First-principles data

[LAK on r2SCAN geometries] amorphous InGaZnO4 (cooled at 3 K/ps), O atom (bonded to 1 In, 1 Ga and 1 Zn; 2.87 Å from the defect) at interstitial H (charge -1; as a hydroxyl; nearest metals Ga at 2.4 Å, In at 2.7 Å, Ga at 2.7 Å, In at 2.9 Å and Ga at 3.2 Å) (remark: such values missed their lab check; a learned potential made the glass; it may ionize in a larger cell; metals trap two of the electrons, and in HSE06 such forms are almost never as stable as charge +1): quadrupole coupling C_Q of ¹⁷O = 4.92 MHz